Calculated properties

methylated amorphous SiO2 as a model for SiOCH, with 2.8 Si–CH3 nm⁻² and 1.4 OH nm⁻², bis(ethylcyclopentadienyl)ruthenium adsorbed on a full inhibitor layer of HCOOH (bound by HCOOH + OH* → CHO2* + H2O; 1.4 per nm²), less one molecule per cell,, slab cell with a surface area of 1.45 nm² by transition-state theory on optB88-vdW//r2SCAN+rVV10 (remark: not checked against measurements; one patch of a glass that a learned potential made; the slab may have a lower form; with estimated vibrations) => activation energy for molecular desorption from the Arrhenius equation at 250 °C 0.76 eV, common logarithm of k_des in s⁻¹ for the molecularly adsorbed species leaving intact at 150 °C 9.1, common logarithm of k_des in s⁻¹ for the molecularly adsorbed species leaving intact at 250 °C 10.9, common logarithm of k_des in s⁻¹ for the molecularly adsorbed species leaving intact at 350 °C 12.0
Cu2O(100) with 5.6×10¹⁴ cm⁻² bridging OH (copper native oxide model), reaction O-H* + Zr(NMe2)4 → O-Zr(NMe2)3* + HNMe2 (Zr(NMe2)4 = tetrakis(dimethylamido)zirconium), 1.43 nm² supercell, gas pressure 10 Pa by transition-state theory on r2SCAN+rVV10 (remark: this method missed its lab check on sticking probabilities; a higher saddle may lie on the way; an upper limit; includes a rearrangement of the surface; no saddle was found) => log10 of the site-normalized net reaction rate in s⁻¹ at 150 °C, with competing channels neglected 4.2, log10 of the site-normalized net reaction rate in s⁻¹ at 250 °C, with competing channels neglected 4.1, log10 of the site-normalized net reaction rate in s⁻¹ at 350 °C, with competing channels neglected 4.1, log10 of the site-normalized net reaction rate in s⁻¹ at 450 °C, with competing channels neglected 4.1
indium zinc oxide (amorphous, 1 In per 1 Zn), O atom (bonded to 3 In; 2.42 Å from the defect) at an O vacancy holding two H (charge 0; as two H on metals; the missing O was bonded to 4 In; nearest metals In at 2.1 Å, In at 2.2 Å, In at 2.2 Å, In at 2.3 Å and Zn at 3.5 Å) by LAK on r2SCAN geometries (remark: such values missed their lab check; a learned potential made the glass) => ¹⁷O quadrupole coupling C_Q (eQV_zz/h) 5.18 MHz
C (Fd-3m), Mo on C's site, charge +1, 1 unpaired electron, no free-carrier scattering, 1e20 defects/cm³ by r2SCAN + T-matrix and Boltzmann transport (remark: this method missed its lab check on dopants that give free carriers; leaves out scattering by the defect's spin or reorientation; rough, as its electronic state depends on the k-points) => lattice thermal conductivity at room temperature with defect scattering from the mass difference only 553 W/mK, κL (300 K, defect IFC perturbation only) 424 W/mK
Cu (Fm-3m), tantalum at a substitutional copper site at the extrinsic stacking fault on the (111) plane by DFT (r2SCAN) (remark: not checked against measurements) => segregation energy at the site closest to the fault plane (negative = bound) -0.040 eV
aqueous cleavage of the Si-O bond of SiH(SiH3)2-OH (a cluster model of silicon) by F⁻, 3 additional explicit H₂O, etchant at 1 mol L⁻¹, associative reaction path by LC-ωPBE-D3(BJ)/SMD//B3LYP-D4 (remark: this method missed its lab check; the change with temperature is unreliable) => log10 of the Eyring rate constant per bond (s⁻¹) at 80 °C and 1 M etchant -2.0
initially bare a-HfO2 with 10.0 HBr adsorbed per nm², A = 1.20 nm² per surface cell by RPBE//r2SCAN+rVV10 (remark: a rebuilt layer, which a real surface needn't reach; one patch of a glass that a learned potential made) => vacuum level shift relative to the unmodified surface, referenced to the electrostatic potential deep in the slab 0.93 eV
the aqueous oxidation of the Si-Si bond of Si(SiH3)2(OH)-SiH3 (a cluster model of silicon) by HOCl, 3 further explicit waters, etchant at 1 mol/L, one-step oxidation by ωB97M-V/C-PCM//B3LYP-D4 (remark: this method missed its lab check; the change with temperature is unreliable) => log10 of the Eyring rate constant per bond (s⁻¹) at 80 °C and 1 M etchant -1.0
SiH2(NMe2)2 adsorbed on Si(100)-(2×1), with one OH and one H on each dimer, and every OH on the same side of the row, coverage 0.85 per nm², intact by r2SCAN+rVV10 => E_def(surface) 0.27 eV, E_def(adsorbate) 0.14 eV, interaction energy (E_int) of the distorted fragments, adsorbate and surface -1.29 eV, change in nonlocal dispersion energy on adsorption -0.42 eV
amorphous InGaZnO4 with a low mass density of 4.75 g cm⁻³, O atom (bonded to 1 In, 1 Ga and 1 Zn at 1.82 to 2.17 Å), quenched structure 5, no defects by r2SCAN with semicore states (remark: such values missed their lab check; a learned potential made the glass) => ¹⁷O quadrupole coupling C_Q (eQV_zz/h) 3.91 MHz
β-Si3N4, V_{N}-H_{i} pair, most stable geometry for each charge state by hybrid DFT (HSE06) (remark: not checked against measurements) => lowest of the three principal elastic dipole components, charge +2, Fermi level pinned to the VBM (positive = lattice dilation) -0.6 eV, intermediate principal value of the force dipole tensor (elastic dipole, positive for dilation of the crystal) in the +2 charge state, EF at the valence band top 5.6 eV, most positive principal value of the elastic dipole tensor for charge state +2, Fermi level pinned at the VBM (positive for an expansive defect) 9.5 eV
hydroxyl-terminated wurtzite ZnO(0001) with bridging OH at a surface density of 5.6 nm⁻², surface Zn atom (bonded to 3 O, and to Cl of the adsorbate; 1.3 Å below the adsorbate-free surface's top heavy atom) beside reacted SiCl4 (split into Cl3Si (on O) and Cl (on Zn)), surface concentration Γ = 0.92 nm⁻² by r2SCAN ΔSCF on r2SCAN+rVV10 geometries (remark: its lab check passed, but had no case like this; the slab has an unscreened polarization field; other products may be lower) => final-state relaxation term in BE(Zn 2p3/2) − BE(substrate Zn 2p3/2) 0.04 eV
TiSi2 (Fddd), unsupported 0.87-nm-thick nanosheet with (111) faces, made, a < b < c setting, 14 atomic planes, Si-terminated top and bottom, as-cut spacing of 0.28 Å to the next Si plane by PBEsol on rescaled r2SCAN geometries (remark: not checked against measurements; partly reconstructed from the ideal cut) => excess energy with respect to bulk at 0 K with diamond-cubic silicon as the reference for surplus atoms 0.405 eV per atom, nominal-area surface energy γ (0 K, excess atoms at the chemical potential of bulk Si in the diamond structure) 2.03 J m⁻²
Nb4NiSi (P4/mcc), DFT-r2SCAN optimised crystal structure by hybrid DFT (HSE06) => ballistic conductance per unit area across the (001) plane 0.473 ×10¹⁵ S/m², ballistic conductance per unit area across the (100) plane 0.313 ×10¹⁵ S/m², ballistic conductance per unit area across the (110) plane 0.321 ×10¹⁵ S/m², ballistic conductance per unit area across the (101) plane 0.418 ×10¹⁵ S/m², ballistic conductance per unit area across the (111) plane 0.393 ×10¹⁵ S/m²
wz-Al0.67Sc0.33N with a cation-site La concentration of 16.7%, (0001) layer biaxially strained by -3%, one Al24Sc16La8N48 quasirandom cell, no configurational averaging by DFT (LDA) (remark: not checked against measurements) => longitudinal bulk acoustic wave velocity along the c axis, open circuit 7.56 km s⁻¹
HfZrO4 (Pc), Ga on Hf's site next to a vacancy of O, an ordered alloy, in its lowest form at each charge by DD-r2SCAN (remark: the supercell may bias an open shell's anisotropy; not checked against measurements) => lowest of the three principal elastic dipole components, charge +2, Fermi level pinned to the VBM (positive = lattice dilation) -9.4 eV, intermediate principal value of the force dipole tensor (elastic dipole, positive for dilation of the crystal) in the +2 charge state, EF at the valence band top -3.3 eV, most positive principal value of the elastic dipole tensor for charge state +2, Fermi level pinned at the VBM (positive for an expansive defect) -0.5 eV
interstitial-type H defect near the boundary of non-crystalline HfO2 on non-crystalline InGa3Zn2O8, distance to interface 2 = 0.6 Å, in a-InGa3Zn2O8, CN(O) = 1 at q = +1, CN(Ga) = 1 and CN(Hf) = 1 at q = -1 by hybrid DFT (HSE06) (remark: one site in one model; one charge is only metastable; the glass itself may hold the carrier; this method missed its lab check; includes rebonding) => configuration coordinate displacement ΔQ for the +1/-1 transition 15.3 amu^½ Å
CoSi2 thermal ALD (Co(Me-amd)2/purge/SiH3CH3/purge) on the Si-terminated (111) surface of CoSi2, doses: 10 Pa for 2 s then 100 Pa for 10 s, with 5 s purges, Me-amd: N,N'-dimethylacetamidinate by a mean-field microkinetic model on rev-vdW-DF2 (worse than guessing on published processes) (remark: this model missed its lab check; growth from the precursor alone may be false; the precursor already loosens a ligand as it lands; the model has no sink for the precursor's carbon, so any that stays limits growth; no growth of CoSi2, with solid C favoured; that may be false, as this functional puts deposition too far uphill; not yet steady; deposition starts late, within 200 more cycles) => net per-cycle Co growth at 200 °C 0.058 atoms/nm², net per-cycle Si growth at 200 °C 0.057 atoms/nm²
theta-TaN, H_{N} by RPBE (remark: a doubtful electronic state; not checked against measurements) => algebraically smallest eigenvalue of Pij, the elastic dipole tensor (positive if the crystal expands) -1.6 eV, intermediate eigenvalue of the elastic dipole tensor (positive for lattice expansion) 1.4 eV, largest principal value of the elastic dipole tensor (positive for lattice expansion) 8.9 eV
4H-SiC (P63mc), P_{Si}-V_{C} pair, most stable geometry for each charge state by hybrid DFT (HSE06) (remark: its two charges lie on unlike sites or axes; a charge isn't stable at this strain; not checked against measurements) => Fermi level above EV at which the stable charge state changes between +1 and 0, with +2% biaxial strain in the (001) plane 2.007 eV
InAs, Ta_{In}, charge +2, defect conc. 1E20 cm-3, w/o free-carrier scattering by HSE06 (partly with r2SCAN force constants) + T-matrix and Boltzmann transport (remark: the same calculation in r2SCAN missed its lab check on dopants that give free carriers; the defect's scattering is probably a little low; the change in the bonds probably reaches beyond the atoms calculated; from a small supercell, whose images affect the defect strongly) => relative decrease in lattice thermal conductivity κL at room temperature 48 %, thermal resistivity increment ΔW (300 K) 35 m K/kW
InP, Fe_{In}, total magnetic moment 5 μB for q = 0 and 4 μB for q = -1 by HISS + one-dimensional multiphonon theory with HSE06 coupling (remark: this level is far from its measurements; other routes probably dominate; such values missed their lab check badly, and real capture can be far faster) => σp(T = 300 K) for direct multiphonon capture of a hole at a defect of charge -1 7.3e-17 cm²
MoSi2(10-11) surface reaction SiF3I* → SiF3* + I* (hexagonal crystal structure, Si-terminated slab) by rev-vdW-DF2 (remark: this method missed its lab check) => barrier height from the adsorbed reactant to the transition state 0.38 eV, transition-state energy relative to the gas-phase reactant 0.02 eV
the gas-phase reaction GaH2(NiPr2) → GaH + HNiPr2 by transition-state theory on ωB97M(2)//PBE0-D3(BJ) (remark: not checked against measurements) => log10 k_uni (s⁻¹) in the high-pressure limit at 200 °C -13.9, log10 k_uni (s⁻¹) in the high-pressure limit at 300 °C -9.1, log10 k_uni (s⁻¹) in the high-pressure limit at 400 °C -5.7
the reaction TiCpCl3* + AlH(CH3)2* → TiCpCl2* + AlH(CH3)2Cl* on Al-terminated γ-TiAl(110) by RPBE//rev-vdW-DF2 (remark: may include the slab's own magnetism; DFT didn't follow the whole path) => activation barrier with respect to the separately adsorbed reactants 0.67 eV
an extra Co atom in amorphous Si2N2O, charge 0, mean over cells by DFT (r2SCAN) (remark: not checked against measurements; a learned potential made the glass; charge or spin leaves the guest in some cells; an electronic state is unsure; the guest binds to a flaw of the glass in some cells) => effective migration barrier over 10 Å, measured from the lowest site 2.46 eV
the reaction Ru(CH2C(CH)CH2)(cymene)* → Ru(cymene)* + CH2C(CH)CH2* on Ru(0001), cymene: p-cymene by RPBE//rev-vdW-DF2 (remark: this method puts whole depositions too far uphill) => surface reaction energy ΔE, each adsorbate in its own cell -0.07 eV
CaGeO3 with the perovskite structure, Pnma (No. 62), unstressed, pseudo-cubic axes ordered a ≤ b ≤ c by r2SCAN+rVV10 (remark: not checked against measurements; from finite fields, so perhaps 2-3% low) => optical relative permittivity parallel to a 4.03, ε∞ along b 4.05, high-frequency dielectric constant along c 4.05
H-terminated Si(001)-(2×1) apart from the reaction site, with one subsurface Ge atom directly below the reaction site, reaction Si2H6(g) → SiH3* + SiH3* (dissociative adsorption) at the two atoms of one dimer (bare Si and bare Si), lateral cell area of 2.36 nm² by transition-state theory on ωB97M-V//r2SCAN+rVV10 (remark: r2SCAN+rVV10 missed its lab check on barriers) => log10 of the rate constant in s⁻¹ from the adsorbed state at 800 °C 10.0, log10 of the rate constant in s⁻¹ from the adsorbed state at 1000 °C 10.4
hydroxylated α-Al2O3(0001) (15.3 bridging OH/nm²), band of the O-H stretch of OH bonded to two Al (mixed with the O-H stretch of weakly hydrogen-bonded OH bonded to two Al; one mode per cell) at the reacting site after the step O-H* + SiH2Cl2 → O-SiH2Cl* + HCl, A_cell = 1.4 nm² by r2SCAN+rVV10 (remark: such values missed their lab check in r2SCAN+rVV10; the product may have lower forms) => harmonic vibrational frequency 3791 cm⁻¹, ν̃_harm with H replaced by ²H 2760 cm⁻¹
amorphous In-Ga-Zn-O (In:Ga:Zn = 3:1:2), O atom (bonded to 1 In and 2 Ga; 2.82 Å from the defect) at an O vacancy holding two H (charge 0; as two H on metals; the missing O was bonded to 2 In, 1 Ga and 1 Zn; nearest metals In at 2.1 Å, In at 2.1 Å, Ga at 2.3 Å, Zn at 2.8 Å and Ga at 3.3 Å) by LAK on r2SCAN geometries (remark: such values missed their lab check; a learned potential made the glass; includes a lasting rearrangement of the glass) => ¹⁷O quadrupole coupling C_Q (eQV_zz/h) 4.87 MHz
zinc-blende AlAs (F-43m), Sn on As's site by r2SCAN with HSE06 band edges (remark: this method missed its lab check) => lowest stable net charge -1 e